## yttrium hafnium nitride YHf$_2$N$_3$, film, in (11-20) orientation,, about 10 Å thick (on the ordered crystal's own axes), with La for the outermost Y
r2SCAN results
work function φ: 2.70 eV

## trigonal cesium scandium cadmium chloride CsScCdCl$_6$(11-20) surface (space group P312), 13.3 Å film
HSE06 results
calculated smallest valence-to-conduction band gap at the same k-point: 4.918 eV

## Ba2MgSbO6 (space group Fm-3m), neutral Sb interstitial, 30-atom cell, from the pure elements
PBEsol results
formation energy: 0.30 eV

## rhombohedral titanium indium nitride Ti$_3$InN (space group R-3m), substitutional Ag impurity at the Ti site, 1 in 21
PBEsol results
a-axis length: 5.915 angstrom
unit-cell edge length c: 7.216 angstrom
average of the 2 shortest interatomic distances from the doping site: 2.239 angstrom
change in average atomic volume: 0.818 %

## monoclinic intermetallic Nb$_6$Mo$_5$Rh (space group C2/m), neutral Nb-site vacancy (next to 6 Mo and 2 Rh), 24-atom cell
r²SCAN+SOC results
density of states within about 0.4 eV of the Fermi energy: 0.755 states/eV per atom

## Co2B (space group I4/mcm), Ir substituting for Co, 1 in 16
PBEsol+DMFT results
highest long-lived on-site d-electron moment in the paramagnetic (PM) phase: 0.536 μ_B
largest instantaneous d-electron local moment: 1.519 μ_B

## rhombohedral CdGaAsS (space group R3m)
MS-B86bl results
electron band mass: 0.06 m0

## LaMn2GeSi (space group I4mm), Mo substituting for Mn, 1 in 10
r2SCAN results
a-axis length: 4.207 angstrom
unit-cell edge length c: 10.96 angstrom
average of the 4 shortest interatomic distances from the doping site: 2.533 angstrom
change in average atomic volume: 7.641 %

## trigonal intermetallic Pt$_5$NiAl$_9$ (space group P3m1), neutral Al-site vacancy (site 1 of 9), 45-atom cell
PBEsol results
density of states within about 0.4 eV of the Fermi energy: 0.245 states/eV per atom

## trigonal magnesium lead selenide MgPb$_2$Se$_3$(10-10) surface (space group P-3m1), 3.6 Å film
HSE12 results
calculated band gap: 1.76 eV

## cubic intermetallic AuSnBi(110) surface (space group F-43m), 4.8 Å film
r²SCAN+SOC results
E$_{surf}$: 0.30 J m⁻²

## orthorhombic Cs$_4$Ag$_2$PBi (space group Amm2)
HISS results
calculated largest energy gap near the Fermi level: 1.718 eV
calculated HOMO-LUMO gap: 1.718 eV

## CsMg4SbBi2 (space group P4/mmm), neutral Cs interstitial, 32-atom cell, from the pure elements
r2SCAN results
remark: doubtful
formation energy: 3.26 eV

## cubic chromium platinum boride Cr$_2$Pt$_6$B(111) surface (space group Fm-3m), 9.2 Å film
r2SCAN results
work function φ: 5.48 eV

## tetragonal UOS(100) surface (space group P4/nmm), 3.7 Å film
PBEsol results
remark: doubtful
density of states within about 0.2 eV of the Fermi energy: 1.852 states/eV per atom
spin polarization near E$_F$: 100 %

## tetragonal calcium magnesium palladium antimonide Ca$_2$MgPd$_4$Sb$_3$ (space group P-4m2), neutral Pd-site vacancy (site 1 of 3), 30-atom cell
r2SCAN results
density of states within about 0.4 eV of the Fermi energy: 0.443 states/eV per atom

## intermetallic Ir$_2$In$_3$, film, in (0001) orientation,, about 11 Å thick, with Cd for the outermost In
PBEsol results
work function φ: 3.97 eV

## monoclinic HfZrS$_3$Se (space group C2/m), two-dimensional crystal, 3 layers
r²SCAN+D3(BJ) results
electron affinity (EA): 5.29 eV

## In4P3Sb (space group R3m), (11-20) surface, 8.5 Å film
SCAN+rVV10 results
remark: doubtful: it includes the strain energy of another functional's geometry
E$_{surf}$: 0.63 J m⁻²

## NbPt, (100) film, about 9 Å thick, with Ti for the outermost Nb
SCAN+rVV10 results
density of states within about 0.2 eV of the Fermi energy: 1.247 states/eV per atom

## rhombohedral AgNO$_3$ (space group R-3c), substitutional Cd impurity at the Ag site, 1 in 6
MACE-MPA-0+D3(BJ) (machine-learned potential) results
energy of substitution: -1.33 eV

## Cd3Zn2Se3Te2 (space group P1)
HSE06 results
calculated largest energy gap near the Fermi level: 1.345 eV
calculated HOMO-LUMO gap: 1.345 eV

## monoclinic Y$_4$Ag$_4$SeS$_3$Te$_4$ (space group Pm)
HSE06 results
calculated band gap: 2.27 eV

## W5Ir4Ni (space group P4/mmm)
SevenNet-l3i5 (machine-learned potential) results
formation enthalpy: -0.19 eV per atom